crystal	system	functional	remark	initial-state O 1s binding-energy shift (relative to its element's mean in the defect-free film) [eV]	initial-state O 1s binding-energy shift (relative to the same atom without the defect) [eV]
amorphous InGaZnO4 of low density (5.53 g/cm³)	O atom (bonded to 1 In, 1 Ga and 1 Zn; 3.54 Å from the defect) at interstitial H (charge -1; as H on metal; nearest metals In at 1.7 Å, Zn at 2.7 Å, In at 2.7 Å, Zn at 3.9 Å and Ga at 3.9 Å)	r2SCAN	not checked against measurements; a learned potential made the glass; usually not the lowest form at this charge; includes a lasting rearrangement of the glass; without the cell's charged background, about 0.2 eV higher per unit of positive charge; with the core hole its sign may differ	0.02	0.42
amorphous oxide of In and Zn in the atomic ratio 1:1	O atom (bonded to 3 In and 1 Zn; 2.73 Å from the defect) at an O vacancy (charge +2; the missing O was bonded to 3 In and 1 Zn; nearest metals Zn at 2.1 Å, In at 2.4 Å, In at 2.6 Å, In at 2.7 Å and Zn at 2.8 Å)	r2SCAN	not checked against measurements; a learned potential made the glass; without the cell's charged background, about 0.2 eV higher per unit of positive charge; with the core hole its sign may differ	-0.11	0.38
amorphous In-Ga oxide (In:Ga = 1:1)	O atom (bonded to 3 In and 1 Ga; 3.99 Å from the defect) at an O vacancy (charge 0; the missing O was bonded to 1 In and 2 Ga; nearest metals Ga at 1.7 Å, Ga at 1.7 Å, In at 2.5 Å, In at 2.9 Å and Ga at 3.2 Å)	r2SCAN	not checked against measurements; a learned potential made the glass; with the core hole its sign may differ	0.09	-0.10
amorphous In-Ga-Zn oxide (In:Ga:Zn = 1:1:2)	O atom (bonded to 1 Ga and 3 Zn; 3.52 Å from the defect) at an O vacancy (charge +2; the missing O was bonded to 1 In, 1 Ga and 2 Zn; nearest metals Zn at 1.8 Å, In at 2.3 Å, Zn at 2.5 Å, Zn at 3.0 Å and Ga at 3.1 Å)	r2SCAN	not checked against measurements; a learned potential made the glass; includes a lasting rearrangement of the glass; without the cell's charged background, about 0.2 eV higher per unit of positive charge; with the core hole its sign may differ	0.50	0.32